First-principles data

WLuO4 (P2/c, No. 13), point defect Nb_W, 1 in 4; r2SCAN meta-GGA; lattice constant a: 5.050 Å; lattice constant b: 5.456 Å; lattice constant c: 5.181 Å; mean distance from the doped site to its 6 nearest neighbours: 2.028 Å; change in volume per atom: 0.139 %